Simulation summary

## SrSb3S3Br5(100) slab in #1
r²SCAN+rVV10 results
remark: may be polar
surface energy: 0.24 J/m2

## Rb2Sb4O11 in #12
r2SCAN meta-GGA results
density: 5.15 g/cm³
energy above competing phases: -17 meV/atom
cohesive energy: 4.21 eV/atom